First-principles data

amorphous In-Ga-Zn oxide (In:Ga:Zn = 4:1:1), O atom (bonded to 5 In at 2.19 to 2.41 Å), defect-free, quenched sample 6 by LAK on r2SCAN geometries (remark: such values missed their lab check; a learned potential made the glass) => electric quadrupole coupling constant C_Q of the O-17 nucleus 2.21 MHz
a-In-Ga-O (cation ratio In:Ga = 1:1), O atom (bonded to 1 In and 2 Ga; 3.47 Å from the defect) at interstitial H (charge -1; as a hydroxyl; nearest metals Ga at 2.4 Å, In at 2.5 Å, In at 2.6 Å, Ga at 2.6 Å and Ga at 2.8 Å) by LAK on r2SCAN geometries (remark: such values missed their lab check; a learned potential made the glass; it may ionize in a larger cell; metals trap two of the electrons, and in HSE06 such forms are almost never as stable as charge +1; includes a lasting rearrangement of the glass) => electric quadrupole coupling constant C_Q of the O-17 nucleus 4.50 MHz
a-InGaZnO (In:Ga:Zn = 1:2:1), O atom (bonded to 2 Ga at 1.79 to 1.87 Å), defect-free quenched configuration #5 by LAK on r2SCAN geometries (remark: such values missed their lab check; a learned potential made the glass) => electric quadrupole coupling constant C_Q of the O-17 nucleus -5.02 MHz
a-In-Ga-O (cation ratio In:Ga = 1:5), O atom (bonded to 3 Ga; 3.30 Å from the defect) at an O vacancy holding two H (charge 0; as two H on metals; the missing O was bonded to 3 Ga; nearest metals Ga at 2.0 Å, Ga at 2.1 Å, Ga at 2.5 Å, Ga at 3.4 Å and In at 3.5 Å) by r²SCAN (remark: such values missed their lab check; a learned potential made the glass) => electric quadrupole coupling constant C_Q of the O-17 nucleus 6.56 MHz, electric field gradient asymmetry parameter 0.41
a-Ga2O3, O atom (bonded to 3 Ga; 2.39 Å from the defect) at interstitial H (charge -1; as H on metal; nearest metals Ga at 1.7 Å, Ga at 1.9 Å, Ga at 2.8 Å, Ga at 3.2 Å and Ga at 3.3 Å) by LAK on r2SCAN geometries (remark: such values missed their lab check; a learned potential made the glass; usually not the lowest form at this charge) => electric quadrupole coupling constant C_Q of the O-17 nucleus 3.70 MHz
a-InGaZnO4, O atom (of a hydroxyl; neighbours In at 2.10 Å (which has 6 O), In at 2.14 Å (5 O); H at 0.995 Å; 1.0 Å from the defect) at interstitial H (charge +1; as a hydroxyl; nearest metals Zn at 2.6 Å, In at 2.6 Å, Ga at 2.6 Å, In at 2.7 Å and Zn at 2.8 Å) by HSE06 on r2SCAN geometries (remark: such values missed their lab check; a learned potential made the glass; includes a lasting rearrangement of the glass) => electric quadrupole coupling constant C_Q of the O-17 nucleus 6.45 MHz, electric field gradient asymmetry parameter 0.38
a-Ga-Zn-O (cation ratio Ga:Zn = 5:1), O atom (neighbours Ga at 1.86 Å (which has 4 O), Ga at 1.86 Å (4 O), Ga at 1.97 Å (4 O); 2.4 Å from the defect) at an O vacancy (charge 0; the missing O was bonded to 3 Ga; nearest metals Ga at 1.4 Å, Ga at 1.6 Å, Ga at 2.0 Å, Ga at 2.8 Å and Zn at 3.1 Å) by HSE06 on r2SCAN geometries (remark: such values missed their lab check; a learned potential made the glass) => electric quadrupole coupling constant C_Q of the O-17 nucleus 5.96 MHz, electric field gradient asymmetry parameter 0.88
amorphous In-Ga-Zn oxide (In:Ga:Zn = 3:1:1), O atom (bonded to 3 In; 2.68 Å from the defect) at an O vacancy holding one H (charge +1; as H on metal; the missing O was bonded to 4 In; nearest metals In at 2.1 Å, In at 2.3 Å, In at 2.3 Å, In at 2.5 Å and In at 3.1 Å) by HSE06 on r2SCAN geometries (remark: such values missed their lab check; a learned potential made the glass) => electric quadrupole coupling constant C_Q of the O-17 nucleus 6.15 MHz
a-In-Zn-O (cation ratio In:Zn = 1:2), O atom (bonded to 1 In and 3 Zn; 3.50 Å from the defect) at an O vacancy (charge 0; the missing O was bonded to 4 Zn; nearest metals Zn at 1.6 Å, Zn at 1.7 Å, Zn at 1.8 Å, Zn at 2.4 Å and Zn at 3.4 Å) by r²SCAN (remark: such values missed their lab check; a learned potential made the glass) => electric quadrupole coupling constant C_Q of the O-17 nucleus 3.17 MHz, electric field gradient asymmetry parameter 0.56
a-In-Zn-O (cation ratio In:Zn = 1:5), O atom (bonded to 4 Zn; 3.97 Å from the defect) at interstitial H (charge -1; as a hydroxyl; nearest metals Zn at 2.4 Å, Zn at 2.4 Å, Zn at 2.4 Å, Zn at 2.6 Å and Zn at 2.7 Å) by HSE06 on r2SCAN geometries (remark: such values missed their lab check; a learned potential made the glass; metals trap two of the electrons, and in HSE06 such forms are almost never as stable as charge +1; includes a lasting rearrangement of the glass) => electric quadrupole coupling constant C_Q of the O-17 nucleus 1.19 MHz
amorphous Ga-Zn oxide (Ga:Zn = 1:1), O atom (bonded to 2 Ga and 1 Zn at 1.83 to 2.03 Å), defect-free, quenched sample 5 by r2SCAN with semicore states (remark: such values missed their lab check; a learned potential made the glass) => electric quadrupole coupling constant C_Q of the O-17 nucleus -3.01 MHz
a-InGaZnO (In:Ga:Zn = 2:1:3), O atom (bonded to 1 In and 2 Zn; to 1 In and 3 Zn without the defect; 3.12 Å from the defect) at an O vacancy holding one H (charge -1; as H on metal; the missing O was bonded to 3 In and 1 Zn; nearest metals In at 2.0 Å, Zn at 2.4 Å, In at 2.4 Å, In at 2.5 Å and Zn at 2.9 Å) by r²SCAN (remark: such values missed their lab check; a learned potential made the glass; metals trap two of the electrons, and in HSE06 such forms are almost never as stable as charge +1; includes a lasting rearrangement of the glass) => electric quadrupole coupling constant C_Q of the O-17 nucleus -3.54 MHz, electric field gradient asymmetry parameter 0.81
a-InGaZnO (In:Ga:Zn = 1:3:2), O atom (bonded to 2 Ga and 1 Zn; 3.81 Å from the defect) (the higher in coupling of 2 such) at an O vacancy with one H 3.8 Å away (charge -1; as H on metal; the missing O was bonded to 3 Ga; the metals nearest to the vacant site are Ga at 1.4 Å, In at 2.1 Å, Zn at 2.4 Å, Ga at 3.3 Å and Ga at 3.4 Å) by LAK on r2SCAN geometries (remark: such values missed their lab check; a learned potential made the glass; metals trap two of the electrons, and in HSE06 such forms are almost never as stable as charge +1) => electric quadrupole coupling constant C_Q of the O-17 nucleus 5.00 MHz
a-In-Zn-O (cation ratio In:Zn = 1:3), O atom (bonded to 1 In and 3 Zn; 2.90 Å from the defect) at an O vacancy (charge +2; the missing O was bonded to 1 In and 3 Zn; nearest metals Zn at 2.1 Å, Zn at 2.1 Å, In at 2.5 Å, Zn at 2.8 Å and In at 3.3 Å) by r²SCAN (remark: such values missed their lab check; a learned potential made the glass) => electric quadrupole coupling constant C_Q of the O-17 nucleus -1.87 MHz, electric field gradient asymmetry parameter 0.62
a-InGaZnO (In:Ga:Zn = 2:1:1), O atom (bonded to 4 In; 2.75 Å from the defect) at interstitial H (charge +1; as a hydroxyl; nearest metals Zn at 2.6 Å, In at 2.7 Å, In at 3.0 Å, In at 3.0 Å and In at 3.0 Å) by HSE06 on r2SCAN geometries (remark: such values missed their lab check; a learned potential made the glass; includes a lasting rearrangement of the glass) => electric quadrupole coupling constant C_Q of the O-17 nucleus -2.85 MHz
amorphous In-Ga-Zn oxide (In:Ga:Zn = 1:1:4), O atom (neighbours Zn at 1.88 Å (which has 4 O), Zn at 1.92 Å (4 O), In at 2.27 Å (6 O), Zn at 2.47 Å (4 O); 2.57 Å from the defect) at an O vacancy with one H 2.9 Å away (charge -1; as H on metal; the missing O was bonded to 4 Zn; the metals nearest to the vacant site are Zn at 1.1 Å, Zn at 1.6 Å, Zn at 2.2 Å, Zn at 3.2 Å and Zn at 3.3 Å) by HSE06 on r2SCAN geometries (remark: such values missed their lab check; a learned potential made the glass; metals trap two of the electrons, and in HSE06 such forms are almost never as stable as charge +1; includes a lasting rearrangement of the glass) => electric quadrupole coupling constant C_Q of the O-17 nucleus -1.09 MHz, electric field gradient asymmetry parameter 0.47